DFT results

Compound, Symmetry, System, Functional, Remark, Result
Ti2NbRh3, P4/mmm, "(110) surface, 4.1 Å film", HSE06, -, density of states within about 0.2 eV of the Fermi energy 0.804 states/eV per atom
tetragonal Ag4PdMg5, P4/mmm, -, rev-vdW-DF2, -, density of states within about 0.2 eV of the Fermi energy 0.309 states/eV per atom
monoclinic Cu4Ca3Si2, C2/m, -, optB86b-vdW, -, density of states within about 0.2 eV of the Fermi energy 0.418 states/eV per atom
hexagonal CuAg3(11-20) surface, P-6m2, 8.4 Å thick film, r²SCAN+D4, -, density of states within about 0.2 eV of the Fermi energy 0.270 states/eV per atom
hexagonal Sn3Co2, P63/mmc, -, OFR2, -, density of states within about 0.2 eV of the Fermi energy 0.725 states/eV per atom
tetragonal AuPt4(110) surface, I4/m, 13.3 Å thick film, r2SCAN, -, density of states within about 0.2 eV of the Fermi energy 1.334 states/eV per atom
GdBi, Fm-3m, "(001) surface, 15.7 Å film", WC, "doubtful: the average over energy may be far from the value at the Fermi level itself, and can even change the other way", density of states within about 0.2 eV of the Fermi energy 0.261 states/eV per atom; spin polarization near the Fermi level -30.52 %
tetragonal InPdZr6(100) surface, I4/mmm, 4.4 Å thick film, HSE12s, -, density of states within about 0.2 eV of the Fermi energy 0.808 states/eV per atom
orthorhombic Sn2PtPd2(100) surface, Cmc21, 6.5 Å thick film, HSE06, doubtful, density of states within about 0.2 eV of the Fermi energy 0.279 states/eV per atom
tetragonal InPd2SrSi(100) surface, P4/nmm, 4.3 Å thick film, optB88-vdW, doubtful, density of states within about 0.2 eV of the Fermi energy 0.497 states/eV per atom
monoclinic Co2Mn3, C2/c, -, HSE06, -, density of states within about 0.2 eV of the Fermi energy 0.849 states/eV per atom
orthorhombic NaO3 (sodium ozonide), Imm2, "(010) surface, 10.8 Å thick film", HSE06, -, density of states within about 0.2 eV of the Fermi energy 0.219 states/eV per atom
cubic PuSb (plutonium monoantimonide), Fm-3m, "(001) surface, 12.3 Å thick film", HSE06, -, density of states within about 0.2 eV of the Fermi energy 0.119 states/eV per atom; spin polarization near the Fermi level 72.36 %; largest local spin magnetic moment μ_spin 4.882 μB
rhombohedral NiPt2Co, R-3m, -, HSE06, -, density of states within about 0.2 eV of the Fermi energy 0.279 states/eV per atom; spin polarization near the Fermi level -3.57 %; largest local spin magnetic moment μ_spin 2.171 μB
tetragonal AgNiLaSi2(100) surface, P4/nmm, 8.3 Å thick film, HISS, -, density of states within about 0.2 eV of the Fermi energy 0.447 states/eV per atom
hexagonal SnPtLu(10-10) surface, P-62m, 6.4 Å thick film, HISS, -, density of states within about 0.2 eV of the Fermi energy 0.529 states/eV per atom
CoCuSn4, P4/mmm, -, LDA, -, density of states within about 0.2 eV of the Fermi energy 0.459 states/eV per atom
tetragonal SnNi3, I4/mmm, -, r²SCAN+rVV10, -, density of states within about 0.2 eV of the Fermi energy 0.604 states/eV per atom; mean Fermi speed 4.176 10⁵ m/s
hexagonal AlCu5(10-10) surface, P-62m, 11.5 Å thick film, PBEsol, -, density of states within about 0.2 eV of the Fermi energy 0.379 states/eV per atom
orthorhombic Si4C3Ge(010) surface, Pmn21, 11.5 Å thick film, PBEsol, -, density of states within about 0.2 eV of the Fermi energy 0.246 states/eV per atom
trigonal Ga2Ni2ScLa, P-3m1, -, PBEsol, -, density of states within about 0.2 eV of the Fermi energy 0.783 states/eV per atom
PtAg2, -, "(10-11) film, about 11 Å thick ({511} on the underlying cubic axes)", r2SCAN, -, density of states within about 0.2 eV of the Fermi energy 0.364 states/eV per atom
cubic Pt2YCa(110) surface, Fm-3m, 4.9 Å thick film, PBEsol, doubtful, density of states within about 0.2 eV of the Fermi energy 0.689 states/eV per atom
trigonal Y2MgS3(11-20) surface, P-3m1, 7.6 Å thick film, MS0, -, density of states within about 0.2 eV of the Fermi energy 0.330 states/eV per atom
trigonal Zn3ZrY2, P-3m1, -, HSE06, -, density of states within about 0.2 eV of the Fermi energy 0.619 states/eV per atom
tetragonal Ni2RuW(100) surface, I4/mmm, 7.3 Å thick film, r2SCAN, -, density of states within about 0.2 eV of the Fermi energy 0.990 states/eV per atom
tetragonal ZnCu2Sc2(100) surface, P4/mbm, 7.0 Å thick film, r2SCAN, -, density of states within about 0.2 eV of the Fermi energy 0.809 states/eV per atom
Ga3Co4V, -, "film, in (100) orientation,, ~8 Å slab cut parallel to {110} of the cubic parent structure, with Ir occupying the outermost Co sites", r2SCAN, -, density of states within about 0.2 eV of the Fermi energy 0.461 states/eV per atom
TaNb6Mo2, C2/m, "(100) surface, 14.6 Å film", r2SCAN, -, density of states within about 0.2 eV of the Fermi energy 1.003 states/eV per atom
PtPd6Au2, C2/m, "(100) surface, 16.7 Å film", LDA, -, density of states within about 0.2 eV of the Fermi energy 1.670 states/eV per atom
orthorhombic La5Mg6Sr(001) surface, Immm, 8.4 Å thick film, HSE06, doubtful, density of states within about 0.2 eV of the Fermi energy 1.175 states/eV per atom
monoclinic Pd7Sc3(100) surface, C2/m, 7.0 Å thick film, r2SCAN, doubtful, density of states within about 0.2 eV of the Fermi energy 0.493 states/eV per atom